First-principles data

β-Si3N4 (0001) facet functionalized with NH2 at 6.0/nm² and NH at 6.0/nm², O atom (in C3H9HfO3; bonded to C and Hf; one of 3 alike) of the adsorbed product of the step N-H* + Hf(OMe)4 → N-Hf(OMe)3* + MeOH, coverage 0.67 × 10¹⁴ cm⁻²
functional: PBEsol ΔSCF on r2SCAN+rVV10 geometries
remark: its lab check passed, but had no case like this; the product may have lower forms
core-level O 1s binding energy (from the vacuum level of the adsorbate-free surface, calibrated to one measured line): 534.59 eV

silylated SiO2 (α-cristobalite, (101) face) with 2.4 –OSi(CH₃)₃ and 2.4 residual OH per nm², O atom (bonded to C and Al) of intact adsorbed AlMe2(OiPr), coverage 0.61 × 10¹⁴ cm⁻²
functional: HSE06 ΔSCF on r2SCAN+rVV10 geometries
remark: its lab check passed, but had no case like this; one of several forms of this termination
core-level O 1s binding energy (from the vacuum level of the adsorbate-free surface, calibrated to one measured line): 535.03 eV
core-level O 1s binding-energy shift (relative to the substrate's own line): -2.20 eV

amorphous HfO2 with 6.7 OH groups/nm², surface O atom (bonded to H and Hf, and to C of the adsorbate; donating an H bond to O; 0.4 Å below the adsorbate-free surface's top heavy atom) beside intact adsorbed MeCHO, coverage 0.84 × 10¹⁴ cm⁻²
functional: r2SCAN ΔSCF on r2SCAN+rVV10 geometries
remark: its lab check passed, but had no case like this; one small patch, and a learned potential made the glass; a bond of the surface opens
core-level O 1s binding energy (from the vacuum level of the adsorbate-free surface, calibrated to one measured line): 537.50 eV
core-level O 1s binding-energy shift (relative to the substrate's own line): 3.15 eV
initial-state part of the O 1s shift (relative to the substrate's own line): 1.83 eV
final-state (screening) part of the O 1s shift (relative to the substrate's own line): 1.32 eV

Ir(111) surface with a 1/4 ML (2×2) oxygen overlayer in fcc hollow sites, O atom (bonded to C, and to Ir of the surface) of intact adsorbed hexafluoroacetylacetone (enol), coverage 0.98 × 10¹⁴ cm⁻²
functional: PBEsol ΔSCF on r2SCAN+rVV10 geometries
remark: its lab check passed, but had no case like this; a bond of the surface opens
core-level O 1s binding energy (from the Fermi level, calibrated to one measured line): 531.41 eV

clean monoclinic ZrO2(-111) surface, surface O atom (bonded to H and 2 Zr; 0.1 Å above the adsorbate-free surface's top heavy atom) beside reacted H2S (split into SH (on Zr) and H (on O)), coverage 0.75 × 10¹⁴ cm⁻²
functional: HSE06 ΔSCF on r2SCAN+rVV10 geometries
remark: its lab check passed, but had no case like this; other products may be lower
core-level O 1s binding energy (from the vacuum level of the adsorbate-free surface, calibrated to one measured line): 536.67 eV
core-level O 1s binding-energy shift (relative to the substrate's own line): 1.49 eV

(111) facet of Y2O3 in the bixbyite structure, hydroxylated to 3.1 bridging OH per nm², surface O atom (bonded to 4 Y; 1.8 Å below the surface's top heavy atom; one of 12 alike)
functional: HSE06 ΔSCF on r2SCAN+rVV10 geometries
remark: its lab check passed, but had no case like this
core-level O 1s binding energy (from the vacuum level, calibrated to one measured line): 532.72 eV
core-level O 1s binding-energy shift (relative to the substrate's own line): -0.09 eV

amorphous Al2O3 with 7.2 OH groups/nm², surface O atom (bonded to H and 2 Al, and to In of the adsorbate; donating an H bond to O; 1.3 Å below the adsorbate-free surface's top heavy atom) beside intact adsorbed InCl3, coverage 0.90 × 10¹⁴ cm⁻²
functional: r2SCAN ΔSCF on r2SCAN+rVV10 geometries
remark: its lab check passed, but had no case like this; one small patch, and a learned potential made the glass; the surface is metastable, as it has a lower form; a bond of the surface opens
core-level O 1s binding energy (from the vacuum level of the adsorbate-free surface, calibrated to one measured line): 537.36 eV
core-level O 1s binding-energy shift (relative to the substrate's own line): 1.33 eV
initial-state part of the O 1s shift (relative to the substrate's own line): 1.12 eV
final-state (screening) part of the O 1s shift (relative to the substrate's own line): 0.21 eV

bare amorphous InGaZnO4 substrate, surface O atom (bonded to 3 Zn, and to Si of the adsorbate; 1.6 Å below the adsorbate-free surface's top heavy atom) beside intact adsorbed SiCl4, coverage 0.86 × 10¹⁴ cm⁻²
functional: r2SCAN ΔSCF on r2SCAN+rVV10 geometries
remark: its lab check passed, but had no case like this; one small patch, and a learned potential made the glass; at best metastable, as a reacted form is lower
core-level O 1s binding energy (from the vacuum level of the adsorbate-free surface, calibrated to one measured line): 537.37 eV
core-level O 1s binding-energy shift (relative to the substrate's own line): 1.33 eV
initial-state part of the O 1s shift (relative to the substrate's own line): 1.05 eV
final-state (screening) part of the O 1s shift (relative to the substrate's own line): 0.28 eV

bare Cu(111) surface, O atom (bonded to C and Si, and to Cu of the surface) of intact adsorbed SiMe3(OMe), coverage 1.14 × 10¹⁴ cm⁻²
functional: r2SCAN ΔSCF on r2SCAN+rVV10 geometries
remark: its lab check passed, but had no case like this
core-level O 1s binding energy (from the Fermi level, calibrated to one measured line): 532.25 eV

Ru(0001) with a quarter monolayer of atomic oxygen adsorbed at hcp hollows in a (2×2) arrangement, O atom (bonded to C, and to Ru of the surface) of intact adsorbed EtCOOH, coverage 0.99 × 10¹⁴ cm⁻²
functional: PBEsol ΔSCF on r2SCAN+rVV10 geometries
remark: its lab check passed, but had no case like this
core-level O 1s binding energy (from the Fermi level, calibrated to one measured line): 532.15 eV

amorphous Al2O3 between Mo(110) electrodes with 6.2 more O per nm², O atom (bonded to 1 Si at 1.63 Å and 2 Al at 1.78 to 2.00 Å; bonded to the added Si; 3.3 Å into the amorphous Al2O3 from the electrode's outer plane) at Si on Al's site (2.9 Å into the amorphous Al2O3 from the electrode's outer plane) in a stack
functional: PBEsol ΔSCF on r2SCAN geometries
remark: atoms' shifts narrowly missed their lab check; one small model of the interface; the stack has a lower, rebuilt form; includes a wider rearrangement of the stack; the oxide's binding energies are probably too high
core-level O 1s binding energy (from the Fermi level, calibrated to one measured line): 533.23 eV

hydroxylated (0001) surface of wurtzite ZnO with 5.6 bridging OH groups per nm², surface O atom (bonded to 2 Zn, and to Al of the adsorbate; 0.2 Å above the adsorbate-free surface's top heavy atom) beside the adsorbed product of the step O-H* + AlCl3 → O-AlCl2* + HCl, coverage 0.92 × 10¹⁴ cm⁻²
functional: r2SCAN ΔSCF on r2SCAN+rVV10 geometries
remark: its lab check passed, but had no case like this; the slab has an unscreened polarization field; the slab's own field lowers the top's lines by roughly 0.2 eV against the substrate's; the product may have lower forms
core-level O 1s binding energy (from the vacuum level of the adsorbate-free surface, calibrated to one measured line): 532.75 eV
core-level O 1s binding-energy shift (relative to the substrate's own line): -0.53 eV
initial-state part of the O 1s shift (relative to the substrate's own line): -1.05 eV